DFT results

Formula; Case; Functional; Remark; ΔrH(298 K) [kJ/mol]; Gibbs free energy change for the reaction at 100 °C and 1 bar [kJ/mol]; Gibbs free energy change for the reaction at 200 °C and 1 bar [kJ/mol]; Gibbs free energy change for the reaction at 300 °C and 1 bar [kJ/mol]; Gibbs free energy change for the reaction at 400 °C and 1 bar [kJ/mol]
the gas-phase abstraction Rh(Me-amd)(CO)2 + NH2 → Rh(CH3NC(CH3)NCH2)(CO)2 + NH3; Me-amd: N,N'-dimethylacetamidinate; ωB97M-V//ωB97X-D3(BJ); this method missed its lab check on transition metals' reaction enthalpies; -90.1; -87.2; -86.8; -86.4; -86.1